{"formula": "AlTa4C3 MAX phase", "case": "-2.4% equibiaxial strain in (0001)", "xc": "r2SCAN+SOC", "computed band gap [eV]": 0.00, "measured": "unstrained AlTa4C3 (β, P63/mmc): band gap = 0 eV (metallic, no gap)"}
{"formula": "Ti3HfSi2Ge2", "sg": "Pmm2, No. 25", "xc": "PET-OMAD-S (machine-learned potential)", "bulk modulus [GPa]": 126}